Crystal, Space group, Case, Method, Remark, Substitution energy [eV]
SiZr₂, "I4/mcm, tetragonal", "chromium incorporated on the silicon sublattice, 1 in 8", hybrid DFT (HSE06), -, 5.1
Ga₂In₅P₇, "P1, triclinic", "tin incorporated on the indium sublattice (site 3 of 5), 1 in 10", vdW-DF, doubtful: it includes the strain energy of another functional's geometry, 1.0